First-principles data

Crystal	Space group	Method	States at the Fermi level [per eV per atom]
La4Pd12Au	Im-3m	DFT (r2SCAN)	0.25
Y5RhIn4	P4/mmm	DFT (r2SCAN)	0.45
RhZnGa	#47	DFT (r2SCAN)	0.27
Mn₃Zn₂₂	#12	DFT (r2SCAN)	0.25
Fr₄Rb₃F₈	#12	DFT (r2SCAN)	0.63
Mg15Zn	P-6m2	DFT (r2SCAN)	0.34
Ti₃In	#223	DFT (r2SCAN)	1.12
Ca₈MgPt₂	#12	DFT (r2SCAN)	0.78
Mg₄Ir₃Zn	#139	DFT (r2SCAN)	0.25
B2 HfRh	-	DFT (r2SCAN)	0.86
BaPd₄Si₁₂	#204	DFT (r2SCAN)	0.50
UBi (uranium monobismuthide)	#166	r²SCAN+rVV10	0.19
Rh₃B₂	#43	DFT (r2SCAN)	0.47
NbPtZn	P63/mmc	DFT (r2SCAN)	0.38
Zr₄O	#221	DFT (r2SCAN)	0.66
FeRu₆Al₅	#71	DFT (r2SCAN)	0.60
Sc₄Ag₂GaAl	#166	DFT (r2SCAN)	0.57
CsReCl₆	#15	r²SCAN+rVV10	0.63
Sc₆PdAs₂S₃	#12	DFT (r2SCAN)	0.46
HfZr₂N₃	#71	DFT (r2SCAN)	0.31
Hf₂Ni₂Be₁₅	#166	DFT (r2SCAN)	0.28
La3CoPd	P21/c	DFT (r2SCAN)	0.80
Mg8Au2In	Imm2	DFT (r2SCAN)	0.30
Y₂Ir₂Ga	#15	DFT (r2SCAN)	0.64